DFT results

We ran r2SCAN+rVV10 on a C atom (bonded to H, O and 2 C) of intact adsorbed AlMe2(OiPr) on SiO2 (amorphous, dried, strained and exposed Si, free OH: 1.4/nm²) (coverage 0.69 per nm²) (remark: one small patch, and a learned potential made the glass; the surface is metastable, as it has a lower form; at best metastable, as a reacted form is lower) and found that its C-H bond distance is 1.09 angstrom, its C-O bond distance is 1.50 angstrom, its bond distance R(C–C) is 1.51 angstrom and its height h above the top non-H atom of the adsorbate-free slab is 1.5 angstrom.